First-principles data

HSE06 hybrid DFT run on Fr₂TlAsCl₆ (Fm3̄m, #225) finished: theoretical minimum direct energy gap = 1.91 eV, theoretical Eg (with SOC) = 1.40 eV, theoretical smallest same-k valence-to-conduction gap with SOC = 1.40 eV